r2SCAN predicts that V4SiC2S (space group P-6m2, hexagonal) has a cell volume per atom of 11.2 Å3/atom.